Computed values

## gallium monoarsenide [F-43m], pulled along [111] under a steady isostatic pressure of 4 GPa, otherwise free to deform, stress and strain zeroed after pressurization
r²SCAN results
remark: not checked against measurements
ideal tensile strength (first maximum of the true stress): 17.8 GPa
engineering strain at the peak of the tensile stress–strain curve: 17.5 %

## bcc Mo Σ9(114)[1-10] STGB (interstitial O at the boundary), GB area per O atom 0.21 nm², pulled perpendicular to the GB at 0 K with Poisson contraction suppressed, GBs spaced 14 Å apart in a 36-site bicrystal of minimum transverse size 4.5 Å
GGA-PBEsol results
remark: not checked against measurements; usually a few % past an instability
σ_ideal (peak normal tensile stress): 24.1 GPa